DFT results

Crystal & Symmetry & Functional & ε$_s$ & lab value \\
\hline
C5H8LiNO4 & P1 & r2SCAN and r2SCAN+rVV10 & 4.4 & - \\
Ca4 O9 Ta2 & P2$_1$/c, No. 14 & DFT-r2SCAN & 27.3 & Ca4 O9 Ta2 (phase not stated): static permittivity = 22 (ceramic, microwave frequency) \\
Er$_2$Sn$_2$O$_7$ pyrochlore & - & DFT-r2SCAN & 19.2 & - \\
Cr1 P1 Se4 & C2/m, No. 12 & r2SCAN+rVV10 and PBEsol+U & 12.7 & - \\
Mg1 O5 Sn1 Sr2 & Cmc2$_1$, No. 36 & DFT-r2SCAN & 13.2 & - \\
As4 Ga2 Sr3 & C2/c, No. 15 & r2SCAN and r2SCAN+rVV10 & 17.0 & - \\
Cs1 H1 O4 Se1 & P2$_1$/c, No. 14 & DFT-r2SCAN & 5.8 & - \\
AgZn2InS4 & I-42m & DFT-r2SCAN & 9.2 & - \\